DFT results

## tetragonal NiCuAl<sub>2</sub>(110) surface [P4/mmm], 8.3 Å thick
MACE-MPA-0 (machine-learned potential) results
surface energy σ: 1.23 J/m^2

## FeSi-type PtGa(110) surface, 10.4 Å thick
MACE-MPA-0 (machine-learned potential) results
surface energy σ: 1.00 J/m^2

## MoGeSi [Fdd2], (010) surface, 6.6 Å film
r²SCAN results
surface energy σ: 1.62 J/m^2

## trigonal ordered Ga<sub>0.5</sub>Al<sub>0.5</sub>N(11-20) surface [P3m1], 6.3 Å thick
MACE-MPA-0+D3(BJ) (machine-learned potential) results
surface energy σ: 2.20 J/m^2

## GaAl2P2As [P3m1], (11-20) surface, 7.8 Å film
revPBE+D3(BJ) results
remark: doubtful: it includes the strain energy of another functional's geometry
surface energy σ: 1.14 J/m^2

## hexagonal iron germanide(10-10) surface, 10.0 Å thick
SevenNet-0 (machine-learned potential) results
surface energy σ: 1.36 J/m^2

## B20 ruthenium monosilicide(001) surface, 11.7 Å thick
PBEsol results
surface energy σ: 2.41 J/m^2

## rhombohedral PbCdSeTe(11-20) surface [R3m], 4.4 Å thick
LDA results
remark: doubtful: it includes the strain energy of another functional's geometry
surface energy σ: 0.25 J/m^2